First-principles data

- sodium gallate [R3̄m], +3% biaxial strain in (0001), no Poisson relaxation: r²SCAN lowest optical phonon at the zone centre (negative if imaginary) 158.9 cm⁻¹, mean electronic relative permittivity 3.410, long-wavelength refractive index (mean over directions) 1.847, birefringence (extraordinary less ordinary index) -0.209
- VHfWO₆ [P312]: r²SCAN (remark: not the ground state) lowest optical phonon at the zone centre (negative if imaginary) 105.9 cm⁻¹
- orthorhombic silicon disulfide: rev-vdW-DF2 (remark: doubtful: it relaxed to a cell whose proportions differ from the given one's by over 8%) lowest optical phonon at the zone centre (negative if imaginary) 84.82 cm⁻¹
- tin(IV) sulfide [R3̄m], under biaxial strain of +0.8% in the (0001) plane: rVV10 lowest optical phonon at the zone centre (negative if imaginary) 25.40 cm⁻¹
- ZnCdK₂F₆ [Fm3̄m]: PET-MAD-S 1.6 (machine-learned potential) lowest optical phonon at the zone centre (negative if imaginary) -69.58 cm⁻¹
- Au₃CuTa₄Zr₄ [I4mm]: MACE-MPA-0 (machine-learned potential) lowest optical phonon at the zone centre (negative if imaginary) 47.19 cm⁻¹
- Al₂Ga₂BP₅ [R3m], under biaxial strain of +1% in the (101̄0) plane: r²SCAN lowest optical phonon at the zone centre (negative if imaginary) 69.94 cm⁻¹
- aluminum tetraoxycarbide [Cmc2₁], uniaxial [010] strain of -2%: GGA-PBEsol lowest optical phonon at the zone centre (negative if imaginary) 152.7 cm⁻¹, mean electronic relative permittivity 3.376, long-wavelength refractive index (mean over directions) 1.837; vs measured: unstrained Al4CO4 (orthorhombic): refractive index = 1.985 (at 589 nm, least principal value)
- Bi₄SSeTe₄ [Pm]: PET-OMAD-S+D3(BJ) (machine-learned potential) lowest optical phonon at the zone centre (negative if imaginary) 38.09 cm⁻¹
- Zn₃S₂Te [Imm2]: Stillinger-Weber (force field) lowest optical phonon at the zone centre (negative if imaginary) 96.75 cm⁻¹
- CuAl2-type In₂Ag, under 2 GPa: HSE lowest optical phonon at the zone centre (negative if imaginary) 55.61 cm⁻¹
- AlGaAu₃Sb₅ [R3m]: PET-OMAD-S (machine-learned potential) lowest optical phonon at the zone centre (negative if imaginary) 14.45 cm⁻¹
- Pd₃NiNb₄Ta₄ [I4mm], under 1.5 GPa: r²SCAN lowest optical phonon at the zone centre (negative if imaginary) 60.38 cm⁻¹
- CoFeTiSi [F4̄3m]: BEEF-vdW lowest optical phonon at the zone centre (negative if imaginary) 242.7 cm⁻¹
- famatinite (Cu₃SbS₄), under biaxial strain of +0.8% in the (100) plane: PET-MAD-S 1.6 (machine-learned potential) lowest optical phonon at the zone centre (negative if imaginary) 74.25 cm⁻¹
- RhAg₂CsCl₆ [R3̄]: r²SCAN lowest optical phonon at the zone centre (negative if imaginary) 27.09 cm⁻¹, mean electronic relative permittivity 3.153, long-wavelength refractive index (mean over directions) 1.776
- HgNiYGe₂ [I4̄m2], under biaxial strain of +2.25% in the (001) plane: MACE-MPA-0 (machine-learned potential) lowest optical phonon at the zone centre (negative if imaginary) -56.48 cm⁻¹
- CuNi₂Zr [I4/mmm]: GGA-PBEsol lowest optical phonon at the zone centre (negative if imaginary) 144.7 cm⁻¹, resistivity from phonons at 300 K (in the basal plane) 12.76 μΩ cm, resistivity from phonons at 300 K (along c) 13.84 μΩ cm, electron-phonon coupling constant λ 0.204, electrons' mean free path at 300 K 10.59 nm
- NiSi2 [Fm-3m], -0.75% biaxial strain in the (110) plane: HISS lowest optical phonon at the zone centre (negative if imaginary) 323.4 cm⁻¹
- Bi₂Mn₂Ba [I4/mmm], under 1.5 GPa: GGA-PBEsol lowest optical phonon at the zone centre (negative if imaginary) 45.96 cm⁻¹
- Sn₄PdCo [P4/mmm]: GGA-PBEsol lowest optical phonon at the zone centre (negative if imaginary) 74.47 cm⁻¹
- Cs2AgRhCl6 [P-3m1], -1% biaxial strain in the (10-10) plane: r²SCAN lowest optical phonon at the zone centre (negative if imaginary) 39.99 cm⁻¹, mean electronic relative permittivity 3.199, long-wavelength refractive index (mean over directions) 1.789
- NaHf2N3 [P-3m1], +1% biaxial strain in the (0001) plane: r²SCAN lowest optical phonon at the zone centre (negative if imaginary) 66.75 cm⁻¹
- ordered Mg₀.₅Cd₀.₅O [R3m]: MACE-MPA-0 (machine-learned potential) lowest optical phonon at the zone centre (negative if imaginary) 89.96 cm⁻¹